formula; space group; system; theory; remark; result
WCrP2Cl2; P-6m2; at 1.5 GPa; DFT-LDA; -; density of states within about 0.2 eV of the Fermi energy 0.808 states/eV per atom
Hg2Cd2SeTe3; Pmmm; on the lattice of Pb2Cd2SeTe3; r²SCAN; doubtful; density of states within about 0.2 eV of the Fermi energy 0.431 states/eV per atom
B2 Fe1 Pd1; Amm2; +1.2% (001) biaxial strain; GGA-PBE; -; "density of states within about 0.2 eV of the Fermi energy 0.393 states/eV per atom; avg. Fermi velocity vF 3.550 10⁵ m/s; degree of spin polarisation around EF -16.93 %; largest local spin magnetic moment μ_spin 1.529 μ_B; strain energy 2.025 meV per atom; average in-plane normal stress (+ tensile, − compressive) 2.969 GPa"
C1 Cr2 Li2 S1; P4mm; -; GGA-PBEsol; -; "density of states within about 0.2 eV of the Fermi energy 0.740 states/eV per atom; degree of spin polarisation around EF -1.84 %; largest local spin magnetic moment μ_spin 0.238 μ_B"
Al1 Nb2 Ta1 W4; P4/mmm; +2.4% (110) biaxial strain; SCAN; -; density of states within about 0.2 eV of the Fermi energy 0.873 states/eV per atom
Bi2 I2 P2 Sn1; R3m; at 3 gigapascals; DFT-LDA; -; density of states within about 0.2 eV of the Fermi energy 0.506 states/eV per atom
Al2 Co1 Ru1; P4/mmm; -; GGA-PBEsol; -; "density of states within about 0.2 eV of the Fermi energy 0.604 states/eV per atom; avg. Fermi velocity vF 4.007 10⁵ m/s"
Ba4 Bi1 Sb1; I4mm; -1% (001) biaxial strain; GGA-PBEsol; doubtful; density of states within about 0.2 eV of the Fermi energy 0.702 states/eV per atom
D023 ZrAl3; -; at 10 gigapascals; GGA-PBEsol; -; density of states within about 0.2 eV of the Fermi energy 0.257 states/eV per atom
Co1 Pd1 Pt1 Ru1; Pmmm; in the unit cell of CoPtPdNi; GGA-PBEsol; -; "density of states within about 0.2 eV of the Fermi energy 1.630 states/eV per atom; avg. Fermi velocity vF 3.002 10⁵ m/s; degree of spin polarisation around EF -13.45 %; largest local spin magnetic moment μ_spin 1.495 μ_B"
Hf1 S2 Te2 W1; P-6m2; -1% (0001) biaxial strain; DFT-LDA; -; density of states within about 0.2 eV of the Fermi energy 0.409 states/eV per atom
Al1 As1 B1 Sb1; Pmm2; -; DFT-LDA; -; density of states within about 0.2 eV of the Fermi energy 0.043 states/eV per atom
ordered InGa0.5Al0.5Se3; R3; +2% axial strain in the [0001] direction; GGA-PBE; doubtful; density of states within about 0.2 eV of the Fermi energy 0.020 states/eV per atom
CuF; F-43m; -; GGA-PBE; doubtful; density of states within about 0.2 eV of the Fermi energy 0.679 states/eV per atom
C2 Nb1 Si1; P3m1; -; GGA-PBEsol; -; density of states within about 0.2 eV of the Fermi energy 0.388 states/eV per atom
MAX-phase Nb2CGe; -; -; vdW-DF-cx; -; density of states within about 0.2 eV of the Fermi energy 0.376 states/eV per atom
D022 VNi3; -; -0.5% axial strain in the [001] direction; DFT-LDA; -; "density of states within about 0.2 eV of the Fermi energy 0.655 states/eV per atom; avg. Fermi velocity vF 2.750 10⁵ m/s"
rhombohedral Sb; R-3m; -2% (0001) biaxial strain; GGA-PBE; doubtful; density of states within about 0.2 eV of the Fermi energy 0.121 states/eV per atom
EuTe; Fm-3m; -2% uniaxial strain along [111]; GGA-PBEsol; doubtful; "density of states within about 0.2 eV of the Fermi energy 0.730 states/eV per atom; degree of spin polarisation around EF 83.23 %"
ordered Mg0.5Cd0.5; P3m1; +4.5% (0001) biaxial strain; GGA-PBE; doubtful: the k-mesh, or the interpolation on it, may be too coarse; density of states within about 0.2 eV of the Fermi energy 0.412 states/eV per atom
Hf1 Mo1 Si5 W2; Cm; -; LAK; -; density of states within about 0.2 eV of the Fermi energy 0.036 states/eV per atom
Ba2 Fe1 O6 V1; Pmm2; -; GGA-PBE; -; "density of states within about 0.2 eV of the Fermi energy 0.268 states/eV per atom; degree of spin polarisation around EF -37.46 %; largest local spin magnetic moment μ_spin 3.311 μ_B"
Na1 Nb1 O2; P3m1; -; optB88-vdW; -; density of states within about 0.2 eV of the Fermi energy 0.515 states/eV per atom
NaAg3H4; Pmmm; -; GGA-PBE; -; density of states within about 0.2 eV of the Fermi energy 0.074 states/eV per atom
Mo1 N1; P63/mmc; -0.8% (0001) biaxial strain; GGA-PBEsol; -; "density of states within about 0.2 eV of the Fermi energy 0.366 states/eV per atom; strain energy 2.958 meV per atom; average in-plane normal stress (+ tensile, − compressive) -6.217 GPa"
Cr1 N2 Nb1; P-6m2; -; GGA-PBEsol; not the ground state; "density of states within about 0.2 eV of the Fermi energy 0.555 states/eV per atom; avg. Fermi velocity vF 2.384 10⁵ m/s; degree of spin polarisation around EF 25.06 %; largest local spin magnetic moment μ_spin 1.083 μ_B"
Ba1 Sb2; P21/m; -; r²SCAN; -; density of states within about 0.2 eV of the Fermi energy 0.096 states/eV per atom
Co1 Ni1 Pt2 Si4; Pm; in the unit cell of Pt2PdNiSi4; DFT-LDA; -; density of states within about 0.2 eV of the Fermi energy 0.312 states/eV per atom
Al2 Se1 Te2; R-3m; -; LDA (VWN); -; density of states within about 0.2 eV of the Fermi energy 0.293 states/eV per atom
Nb3 W1; P4/mmm; -; GGA-PBE; -; "density of states within about 0.2 eV of the Fermi energy 1.139 states/eV per atom; avg. Fermi velocity vF 5.390 10⁵ m/s; Hill shear modulus 38.39 GPa; modulus of elasticity (Hill average) 108.3 GPa; elastic modulus C11 251.1 GPa; elastic modulus C12 197.2 GPa"
Ru5 Ta3 W2; P4/mmm; -; revTPSS; -; density of states within about 0.2 eV of the Fermi energy 1.016 states/eV per atom
Pt2Pd2SiGe3; Pm; -; DFT-LDA; -; density of states within about 0.2 eV of the Fermi energy 0.257 states/eV per atom